DFT results

Q: What does HSE06-D3(BJ)//r²SCAN+rVV10 give for tetrakis(dimethylamido)hafnium adsorbed on a full inhibitor layer of trimethoxy(propyl)silane (bound by Si(nPr)(OMe)3 + H* → SiC5H13O2* + CH4O; 2.3 per nm²), less one molecule per cell, on hydroxylated monoclinic ZrO2(-111), with 4.5 bridging OH per nm² (1.33 nm² cell) (remark: not checked against measurements)?
A: The molecular adsorption energy (negative if bound) is -2.45 eV.

Task: estimate the r²SCAN+rVV10 result for Mo(CO)6 adsorbed on a full inhibitor layer of methanesulfonic acid (bound by MeSO3H + OH* → CH3SO3* + H2O; 3.4 per nm²), less one molecule per cell, on a-SiO2 with an OH site density of 4.1 sites/nm² (1.45 nm² surface unit cell) (remark: not checked against measurements; one patch of a glass that a learned potential made; the slab has a lower form).
Answer: molecular adsorption energy (negative if bound) -0.88 eV

Task: estimate the r²SCAN+rVV10 result for (cyclopentadienyl)tris(dimethylamido)hafnium adsorbed on a full inhibitor layer of hexanethiol (bound by HexSH → C6H13S* + ½ H2; 5.7 per nm²) on Ru(0001) (clean surface) (1.57 nm² surface unit cell) (remark: not checked against measurements).
Answer: molecular adsorption energy (negative if bound) -0.48 eV

Q: What does optB88-vdW//r²SCAN+rVV10 give for bis(dimethylamino)dimethylsilane adsorbed on W(110) (clean surface) (1.13 nm² surface unit cell) (remark: not checked against measurements)?
A: The molecular adsorption energy (negative if bound) is -1.61 eV.

Task: estimate the ωB97M-V//r²SCAN+rVV10 result for dicarbonyl(methylcyclopentadienyl)(nitrosyl)molybdenum adsorbed on a full inhibitor layer of aniline (bound by aniline + OH* → C6H6N* + H2O; 4.5 per nm²), less one molecule per cell, on a-Al2O3 with an OH site density of 7.2 sites/nm² (1.11 nm² surface unit cell) (remark: not checked against measurements; one patch of a glass that a learned potential made; the slab has a lower form).
Answer: molecular adsorption energy (negative if bound) -0.71 eV

Task: estimate the optB88-vdW//r²SCAN+rVV10 result for MoF6 adsorbed on a full inhibitor layer of bis(dimethylamino)dimethylsilane (bound by SiMe2(NMe2)2 → SiC4H12N* + C2H6N*; 1.1 per nm²), less one molecule per cell, on bare TiN(100) slab (1.78 nm² surface unit cell) (remark: not checked against measurements).
Answer: molecular adsorption energy (negative if bound) -4.90 eV

Q: What does r²SCAN+rVV10 give for (cyclopentadienyl)tris(dimethylamido)hafnium adsorbed on a full inhibitor layer of butyl(dimethylamino)dimethylsilane (bound by SiMe2(nBu)(NMe2) → SiC8H20N* + ½ H2; 1.3 per nm²), less one molecule per cell, on bare Cu(111) (1.48 nm² cell) (remark: not checked against measurements)?
A: The molecular adsorption energy (negative if bound) is -1.28 eV.

Task: estimate the optB88-vdW//r²SCAN+rVV10 result for HfCl4 adsorbed on Cl-covered m-HfO2(-111) (terminal: 2.3 nm⁻², bridging: 6.9 nm⁻²) (1.31 nm² surface unit cell) (remark: not checked against measurements; includes the strain of a crowded layer).
Answer: molecular adsorption energy (negative if bound) -0.61 eV

Q: What does rev-vdW-DF2//r²SCAN+rVV10 give for bis(cyclopentadienyl)dimethylhafnium adsorbed on a full inhibitor layer of butanal (bound by butanal → C4H8O*; 0.9 per nm²) on a-Si3N4 slab terminated by NH2 (4.3 nm⁻²) and NH (4.3 nm⁻²) (1.16 nm² surface unit cell) (remark: not checked against measurements; one patch of a glass that a learned potential made; the slab has a lower form)?
A: The molecular adsorption energy (negative if bound) is -0.77 eV.

Q: What does rev-vdW-DF2//r²SCAN+rVV10 give for HfCl4 adsorbed on a full inhibitor layer of acetylacetone (enol) (bound by Hacac → C5H7O2* + ½ H2; 3.3 per nm²), less one molecule per cell, on Mo(110) (clean surface) (1.54 nm² surface unit cell) (remark: not checked against measurements)?
A: The molecular adsorption energy (negative if bound) is -1.25 eV.

Q: What does HSE06-D3(BJ)//r²SCAN+rVV10 give for tetrakis(dimethylamido)hafnium adsorbed on a full inhibitor layer of aniline (bound by aniline + OH* → C6H6N* + H2O; 3.9 per nm²), less one molecule per cell, on a-Ta2O5 with an OH site density of 4.7 sites/nm² (1.27 nm² surface unit cell) (remark: not checked against measurements; one patch of a glass that a learned potential made; the slab has a lower form)?
A: The molecular adsorption energy (negative if bound) is -0.82 eV.

Task: estimate the rev-vdW-DF2//r²SCAN+rVV10 result for BCl3 adsorbed on Si(110) at 1 ML H coverage (one H on every top-layer Si) (1.25 nm² surface unit cell) (remark: not checked against measurements).
Answer: molecular adsorption energy (negative if bound) -0.28 eV